- Nb2Mo2Se6TeS (P3m1): DFT (LDA) (remark: doubtful: the cell and its end members may not have kept one structure) energy of mixing from NbMoSe3Te and NbMoSe3S in the P3m1 structure 3.625 meV/atom